Computed values

According to SevenNet-0 (machine-learned potential), BeCu2ZrS4 [I-42m] has a heat of formation of -0.8 eV per atom.
According to DFT-PBEsol, Al4Cu3Ir [P4/mmm] has a heat of formation of -0.4 eV per atom.
At the BLYP level, Ge3SeTe2 [P3m1] (remark: doubtful: it relaxed to a cell whose proportions differ from the given one's by over 8%) shows a heat of formation of -0.2 eV per atom.
According to PET-OMat-S (machine-learned potential), AuCu2In [P4/mmm] has a heat of formation of -0.1 eV per atom.